First-principles data

Formula; Space group; System; Method; Remark; Result
polar orthorhombic (Pca21) Hf0.25Zr0.75O2 with Si on 6.25% of the cation sites; -; stress-free, one quasi-random Zr23Hf7Si2O64 cell, uniform polarization reversal with the polar and spacer layers swapping roles; r²SCAN+rVV10; a more distorted form of the stress-free polar phase is lower; "mean anion displacement relative to the cations 0.426 Å; anion effective charge Z_eff averaged over its displacement -1.94 e"
bare (10-10) face of beta-Si3N4; -; "C atom (in C6H17HfN3; bonded to 2 H and N, and to N of the surface) of reacted Hf(NMe2)4 (split into C6H17HfN3 (on N and Si), H (on N) and C2H6N (on Si)), adsorbed at a surface density of 0.76 × 10¹⁴ per cm²"; r²SCAN ΔSCF on r²SCAN+rVV10 geometries; "not checked against measurements; other products may be lower"; "core-level C 1s binding-energy shift relative to C bonded to 3 H and N in gaseous Hf(NMe2)4, a mean over 8 such atoms 1.42 eV; ΔE_IS(C 1s) relative to C bonded to 3 H and N in gaseous Hf(NMe2)4, averaged over 8 such atoms 2.94 eV; ΔE_FS(C 1s) vs. ⟨C(3 H, N)⟩ over 8 atoms in Hf(NMe2)4(g) -1.52 eV"
amorphous 2:1:3 indium-gallium-zinc oxide; -; Ga atom (bonded to 4 O at 1.85 to 1.89 Å), undefected host, quenched structure no. 3; LAK on r²SCAN geometries; "such values missed their lab check; a learned potential made the glass"; ⁷¹Ga quadrupolar coupling constant C_Q -16.5 MHz
gaseous NbF5(OMe2); -; name: (dimethyl ether)pentafluoroniobium; binary-encounter-Bethe (BEB) theory on G0W0 levels//ωB97X-D3(BJ); not checked against measurements; "total EI cross section (200 eV) 15.1 Å²; total EI cross section (500 eV) 9.74 Å²; total EI cross section (1000 eV) 6.13 Å²"
a Si dangling bond (backed by three N) with added NH2 near the interface of Si3N4 on the polar faces of Al0.25Ga0.75N; -; 1.0 Å into the amorphous Si3N4 from interface 2, the N face, (000-1), of Al0.25Ga0.75N against Si3N4; HISS; "one site in one model; the site was built around H, so may be tight; a lower structure may be missing; not checked against measurements"; "dissociation energy into the defect plus a free NH2 radical (positive if bound), charge 0 conserved 4.42 eV; NH2 binding energy (positive = bound), free-radical reference, Fermi level at the top of the Al0.25Ga0.75N valence band 0.84 eV; NH2 binding energy vs. the free radical, positive when bound, E_F at Al0.25Ga0.75N mid-gap 3.15 eV; binding energy (positive if bound) relative to a free NH2 radical, Fermi level at the CBM of Al0.25Ga0.75N 3.84 eV"
hydroxylated m-HfO2(001) slab with 7.6 bridge-bonded OH per nm² of surface; -; "surface Hf atom (bonded to 6 O, and to O of the adsorbate; 1.1 Å below the adsorbate-free surface's top heavy atom) beside the adsorbed product of the step O-H* + Ti(OiPr)4 → O-Ti(OiPr)3* + iPrOH, adsorbed at a surface density of 0.95 × 10¹⁴ per cm²"; HSE06 ΔSCF on r²SCAN+rVV10 geometries; "its lab check passed, but had no case like this; the product may have lower forms; less sure for a transition metal in a compound"; Hf 4f7/2 binding energy shift relative to the substrate peak -0.12 eV
non-crystalline Al2O3 layer over a non-crystalline In3GaZn2O8 underlayer; -; "Al atom (bonded to 5 O at 1.85 to 1.91 Å; 2.4 Å from the defect's centre; 0.7 Å into the amorphous Al2O3 from the interface) at an O vacancy (charge +2; 0.4 Å into the amorphous Al2O3 from the interface) in a stack"; PBEsol ΔSCF on HSE06 geometries; "atoms' shifts narrowly missed their lab check; one small model of the interface; includes a wider rearrangement of the stack; the frozen core made Al's shifts 12% off in test molecules"; "Al 2p binding energy shift with respect to the same atom without the defect 0.47 eV; initial-state term of ΔE_B(Al 2p) relative to the same atom in the defect-free model 0.47 eV; final-state term of ΔE_B(Al 2p) relative to the same atom in the defect-free model 0.00 eV"
the reaction AlF3* → AlF2* + F* on Al/Ru-terminated RuAl(110); -; -; RPBE//rev-vdW-DF2; this method puts whole depositions too far uphill; surface reaction energy ΔE, each adsorbate in its own cell 0.50 eV
ZB InP; -; N_P-Be_In complex, Cs-symmetric defect, net charge +2; PBEsol at r²SCAN's lattice; -; length of the Be–N bond at the defect center in a supercell of 64 lattice sites with single-k-point sampling 1.535 Å
4H-SiC; P63mc, no. 186; Cl_C-B_Si complex, 4H polytype, charge +1, spin 1/2, on the hexagonal site of C and the quasi-cubic site of Si, about C1 symmetry, nucleus: Si with 4 C at 1.89 to 1.91 Å and 1 Si at 2.64 Å, 2.64 Å from the atom with the most spin; PBEsol on HSE06 geometries; -; ∫(ρ↑ − ρ↓) dV over the atom's Voronoi cell 0.048 electrons
amorphous Ga-Zn oxide (Ga:Zn = 2:1); -; "Ga atom (with a share of the trapped electrons; neighbours O at 1.86, 1.88 and 2.03 Å; nearest metal Ga at 2.72 Å; 1.51 Å from the defect) at an O vacancy (charge 0; the missing O was bonded to 2 Ga and 1 Zn; nearest metals Ga at 1.5 Å, Ga at 1.7 Å, Zn at 2.6 Å, Zn at 3.2 Å and Ga at 3.6 Å)"; LAK on r²SCAN geometries; "such values missed their lab check; a learned potential made the glass"; "⁷¹Ga quadrupolar coupling constant C_Q 20.3 MHz; η_Q 0.62"
C dangling bond (backed by three C, a C on a Si site of the top layer) with added S near the interface of SiO2 on the polar faces of 4H-SiC (model 4); -; interface 1 (SiO2 on the silicon face, (0001), of 4H-SiC), 1.1 Å into the 4H-SiC; DFT-HSE06; "one site in one model; its depth differs with its charge; this method missed its lab check"; isotropic S-33 hyperfine coupling constant of the atom with the largest spin density, charge state +1 13.8 MHz
w-AlN; -; Li_Al-Ga_Al complex, charge +1, spin 3/2, about Cs symmetry, nucleus: Ga with 4 N at 1.92 to 1.96 Å, part of the defect, 3.8 Å from the atom with the most spin; DD-PBE0 on HSE06 geometries; the isotropic part lacks core polarization; "isotropic hyperfine parameter a(⁶⁹Ga) -32.1 MHz; ⁶⁹Ga anisotropic hyperfine parameter b (A∥ = a + 2b) 1.55 MHz"
amorphous In-Ga-Zn oxide (In:Ga:Zn = 1:2:1); -; "O atom (bonded to 1 In, 1 Ga and 1 Zn; 2.78 Å from the defect) at an O vacancy (charge +2; the missing O was bonded to 2 Ga and 1 Zn; nearest metals Ga at 2.5 Å, Zn at 2.7 Å, Ga at 2.7 Å, Ga at 2.9 Å and Ga at 3.1 Å)"; DFT-r2SCAN; "not checked against measurements; a learned potential made the glass; without the cell's charged background, about 0.2 eV higher per unit of positive charge; with the core hole its sign may differ"; "O 1s binding energy shift in the initial-state approximation, relative to the O mean in the pristine film -0.16 eV; initial-state contribution to the O 1s binding energy shift, referenced to the same atom with no defect present 0.18 eV"
RuOF4 + HBr → RuOBrF3 + HF (gas-phase protonolysis); -; -; PW6B95-D3(BJ)//ωB97X-D3(BJ); the same calculation in ωB97M-V missed its lab check on transition metals' reaction enthalpies; ΔH of reaction at 298 K -62.8 kJ mol⁻¹
OH(ads) → H(ads) + O(ads) on Ir(211) with 9.1 O atoms per nm² preadsorbed; -; lateral cell area: 1.09 nm²; r²SCAN+rVV10//rev-vdW-DF2; "the same calculation in rev-vdW-DF2 missed its lab check on clean surfaces' barriers; the layer has a lower arrangement that the search missed; the layer rearranges into a higher form than its reference, and a lower one may exist; the search may have missed a lower arrangement of the layer"; ΔE_TS relative to the clean surface (gas-phase reference for both) 1.17 eV